DFT results

ωB97M-V//ωB97X-D3(BJ) run on gaseous LaFCl, name: chlorofluorolanthanum (remark: not checked against measurements) finished: adiabatic ionization energy = 5.71 eV
r²SCAN run on Ta grain boundary (bcc, Σ17, symmetric tilt, plane (223), axis [1-10]) (remark: not checked against measurements) finished: work of cleaving the perfect crystal on the boundary's planes = 5.93 J/m²
r²SCAN run on ordered Hf0.5Zr0.5O2 [Pc, no. 7], defect pair of zirconium-site aluminum and zirconium-site aluminum, ferroelectric orthorhombic phase with alternating (001) planes of Hf and Zr, q = -2 (remark: such values missed their lab check) finished: initial-state O 1s binding-energy shift from the perfect crystal (one atom 1.0 Å from the defect's centre) = -0.73 eV, initial-state O 1s binding-energy shift from the perfect crystal (one atom 1.7 Å from the defect's centre) = -1.29 eV, initial-state O 1s binding-energy shift from the perfect crystal (one atom 2.3 Å from the defect's centre) = -0.62 eV, initial-state O 1s binding-energy shift from the perfect crystal (one atom 2.4 Å from the defect's centre) = -0.54 eV, initial-state O 1s binding-energy shift from the perfect crystal (one atom 2.7 Å from the defect's centre) = -0.36 eV, initial-state O 1s binding-energy shift from the perfect crystal (one atom 2.8 Å from the defect's centre, the lower in value of 2 sorts there) = -0.53 eV
r2SCAN+rVV10//rev-vdW-DF2 run on reaction Ti(CH3)2Cp2* → Ti(CH3)Cp2* + CH3* on Al-terminated Al3Ti(110) (remark: this method puts whole depositions too far uphill) finished: reaction energy (each species adsorbed separately) = -0.26 eV
r2SCAN+rVV10 run on InN (0001) surface, 2×2, In adatoms, otherwise adsorbate-free, neutral Ga atom on In's site, 1.30 nm² supercell (remark: this method missed its lab check; its electronic state is in doubt) finished: segregation energy from the fifth atomic layer to an adatom's place (negative if favourable) = 0.97 eV, segregation energy from the fifth atomic layer to the top atomic layer (a threefold site) (negative if favourable) = 0.08 eV, segregation energy from the fifth atomic layer to the third atomic layer (negative if favourable) = 0.01 eV
HSE run on InAl7N8 [Cm], Sb on Al's site, an ordered alloy, on the 2a site with 4 N neighbours at a mean 1.91 Å (remark: a charge may not be stable) finished: emission width at 300 K (hole capture at charge +1) = 0.70 eV
ωB97M-V//r2SCAN+rVV10 run on AlCl3 adsorbed on bare anatase TiO2(101), coverage 0.86 per nm², intact (remark: not checked against measurements; counts from the monomer, though the vapour can be largely dimers) finished: adsorption energy (negative if bound) = -2.73 eV
a collision-limit estimate on ωB97M-V//PBE0-D3(BJ) run on gas-phase reaction InMe2(CF3) → InMe2 + CF3 (remark: not checked against measurements) finished: log10 of an upper bound on the high-pressure rate constant in s⁻¹ (200 °C) = -13.1, log10 of an upper bound on the high-pressure rate constant in s⁻¹ (300 °C) = -7.7, log10 of an upper bound on the high-pressure rate constant in s⁻¹ (400 °C) = -3.9
r²SCAN run on silver at the coincidence interface joining Ru(0001) to β-Si3N4(0001), one impurity atom per 1.58 nm², near-coincidence match of 25:3 surface cells, in-plane rotation 30°, misfit accommodated by straining Si3N4 2.6% and 2.6% (remark: this method missed its lab check; an idealized interface, with no sites tried inside the Si3N4; may not be fully relaxed; includes a transfer of charge that parted faces wouldn't have) finished: Rice-Wang change in the work of separation per solute atom (negative if embrittling) (solute on the Si3N4 fracture surface) = 0.20 eV, change in the work of separation per area (solute on the Si3N4 fracture surface) = 0.02 J/m²
r2SCAN+rVV10 run on O3 on TiN(111) with surface NH groups at full coverage in the next nitrogen lattice positions, coverage 1.08 per nm², reacted: split into O2H (with H from the surface, on Ti) and O (on Ti), 1 O-O bond opened (remark: not checked against measurements; an idealized termination; other products may be lower) finished: reactive adsorption energy from the gas (negative if exothermic) = -4.68 eV
r2SCAN+rVV10 run on Ti(OiPr)4 adsorbed on bare Cu(111), coverage 0.67 per nm², intact finished: shortest bond from adsorbate O to surface Cu = 2.22 Å, largest change in Ti-O bond length on adsorption = 0.038 Å, largest change in C-O bond length on adsorption = 0.031 Å
LAK on r2SCAN geometries run on amorphous In-Ga oxide (In:Ga = 1:1), O atom (bonded to 3 In and 1 Ga; 3.26 Å from the defect) at interstitial H (charge -1; as H on metal; nearest metals Ga at 1.6 Å, In at 1.9 Å, Ga at 2.7 Å, In at 2.9 Å and Ga at 3.0 Å) (remark: such values missed their lab check; a learned potential made the glass; usually not the lowest form at this charge; the sign means little, as η is near 1) finished: quadrupole coupling C_Q of ¹⁷O = -2.45 MHz